Compound	System	Method	Remark	net Ir loading per cycle at T = 300 °C [atoms/nm²]
thermal Ir ALD on Ir(111) with CpIr(C2H4)2 as the precursor, HI as the first co-reactant and H2 as the second	doses: 10 Pa for 2 s then 100 Pa for 10 s then 100 Pa for 10 s, with 5 s purges	a mean-field microkinetic model on optB88-vdW//rev-vdW-DF2 (worse than guessing on published processes)	this model missed its lab check; the model has no sink for the precursor's carbon, so any that stays limits growth; self-limited growth, with solid C favoured	0.20